First-principles data

[r2SCAN] amorphous InGaZnO4, Ga atom (bonded to 4 O; 2.80 Å from the defect) at interstitial H (charge +1; as a hydroxyl; nearest metals Zn at 2.3 Å, In at 2.5 Å, In at 2.6 Å, Ga at 2.8 Å and Zn at 3.0 Å) (remark: such values missed their lab check; a learned potential made the glass): ⁷¹Ga NMR quadrupolar coupling parameter C_Q = 11.5 MHz, quadrupole asymmetry parameter η = 0.38